* gas-phase dissociative ionization e⁻ + Mo(CO)3(PMe3) → Mo(CO)2(PMe3)⁺ + CO + 2 e⁻: B2GP-PLYP-D3(BJ)//ωB97X-D3(BJ) (remark: not checked against measurements) thermochemical reaction threshold ΔE(0 K) 8.73 eV